Computed values

pyrite-type GeN2, (110) facet, 8.3 Å thick film; PET-OMat-S (machine-learned potential); surface energy γ 2.0 J/m²
Y-Ru-Cu compound Y5RuCu4, (110) film, ~7 Å thick, outermost Cu replaced by Ag; optPBE-vdW; E_vac − E_F 3.7 eV
hexagonal manganese silicide (Mn5Si) [P-62m, no. 189], neutral Si-on-Mn antisite defect (next to 9 Mn and 3 Si), cell size N_atoms = 36; DFT-r2SCAN (remark: doubtful); spin polarization near the Fermi level -4.93 %; maximum local spin moment 2.590 μB
monoclinic Cd2Zn2S3Te [Pm, no. 6], neutral Cd-site vacancy (next to 4 S), 32-atom simulation cell, with respect to the elemental phases; r²SCAN+SOC (remark: doubtful: it includes the strain energy of another functional's geometry); E_form 3.7 eV
tetragonal Mg-Pd compound MgPd8 [I4/mmm, no. 139], (100) facet, 4.1 Å thick film; r²SCAN+SOC; mean density of states in a window of roughly ±0.2 eV centred on E_F 1.724 states/eV per atom
RhAsTe, (001) film, ~12 Å thick, outermost As replaced by Bi; HISS; computed lowest direct bandgap 0.736 eV
monoclinic Au-In compound Au4In [C2/m, no. 12], neutral Kr interstitial, cell size N_atoms = 30; DFT-HSE06; mean density of states in a window of roughly ±0.4 eV centred on E_F 0.219 states/eV per atom
monoclinic Zr-Co-Ga compound Zr2CoGa [P21/m, no. 11], (010) facet, 11.3 Å thick film; PET-OMat-S (machine-learned potential); surface energy γ 1.7 J/m²